{"formula": "3C-silicon carbide", "case": "(110) facet, 10.8 Å film, hydrogen-capped", "xc": "LDA", "remark": "doubtful: it includes the strain energy of another functional's geometry", "surface energy referenced to the bulk and molecular H2 [J m⁻²]": -0.401}
{"formula": "c-silicon", "case": "(111) facet, 6.3 Å film, hydrogen-capped", "xc": "PBEsol", "surface energy referenced to the bulk and molecular H2 [J m⁻²]": 0.149}
{"formula": "hexagonal-diamond Ge", "sg": "P63/mmc", "case": "(11-20) surface, 4.0 Å film, hydrogen-capped", "xc": "PBEsol", "surface energy referenced to the bulk and molecular H2 [J m⁻²]": 0.347}
{"formula": "ordered Si0.5Ge0.5", "sg": "Cm", "case": "(010) facet, 3.9 Å film, hydrogen-capped", "xc": "PET-MAD-S 1.6 (machine-learned potential)", "surface energy referenced to the bulk and molecular H2 [J m⁻²]": 0.324}